Simulation summary

r2SCAN+U+rVV10 gives Co(NO3)2·2H2O in P21/c an asymptotic Curie temperature of -29 K.